Computed values

## BaLaAg₁₀ (space group No. 47)
r2SCAN results
unscreened plasma energy of free electrons: 4.26 eV
least unscreened plasma energy over polarisations: 3.08 eV
lowest plasmon: 3.26 eV
width of clear window above plasmon: 0.00 eV
plasmonic quality −ε1/ε2 at 633 nm: 1.0
sunlight absorbed by an opaque piece: 29 %

## Ta2Mn3Ge (space group P63/mmc)
r2SCAN results
unscreened plasma energy of free electrons: 2.52 eV
lowest plasmon: 20.71 eV
sunlight absorbed by an opaque piece: 40 %
daylight through a 10 nm film: 19 %
width of hyperbolic range: 0.00 eV
mean interband ε2 from 800 to 2500 nm: 52

## Sr₂Cu₃Ge (space group No. 69)
r2SCAN results
unscreened plasma energy of free electrons: 3.38 eV
least unscreened plasma energy over polarisations: 1.11 eV
lowest plasmon: 11.49 eV
plasmonic quality −ε1/ε2 at 633 nm: 0.82
sunlight absorbed by an opaque piece: 39 %
daylight through a 10 nm film: 40 %

## ordered Ta₀.₂Nb₀.₈Ir (space group No. 123)
r2SCAN results
unscreened plasma energy of free electrons: 7.44 eV
least unscreened plasma energy over polarisations: 6.98 eV
lowest plasmon: 13.40 eV
sunlight absorbed by an opaque piece: 36 %
daylight through a 10 nm film: 14 %
width of hyperbolic range: 0.00 eV

## MgIn3 (space group Pm-3m)
r2SCAN results
unscreened plasma energy of free electrons: 8.76 eV
lowest plasmon: 11.40 eV
plasmonic quality −ε1/ε2 at 633 nm: 2.5
sunlight absorbed by an opaque piece: 10 %
daylight through a 10 nm film: 14 %
mean interband ε2 from 800 to 2500 nm: 92

## Ti₃Ta₄Nb₄ (space group No. 12)
r2SCAN results
unscreened plasma energy of free electrons: 4.69 eV
least unscreened plasma energy over polarisations: 4.12 eV
lowest plasmon: 10.08 eV
plasmonic quality −ε1/ε2 at 633 nm: 0.45
sunlight absorbed by an opaque piece: 33 %
daylight through a 10 nm film: 32 %

## YCoRuP₂ (space group No. 119)
r2SCAN results
unscreened plasma energy of free electrons: 3.96 eV
least unscreened plasma energy over polarisations: 3.41 eV
lowest plasmon: 19.63 eV
sunlight absorbed by an opaque piece: 46 %
daylight through a 10 nm film: 25 %
width of hyperbolic range: 0.00 eV

## Ni₂RhPt (space group No. 119)
r2SCAN results
unscreened plasma energy of free electrons: 4.89 eV
least unscreened plasma energy over polarisations: 4.17 eV
plasmonic quality −ε1/ε2 at 633 nm: 0.64
sunlight absorbed by an opaque piece: 28 %
daylight through a 10 nm film: 15 %
width of hyperbolic range: 0.00 eV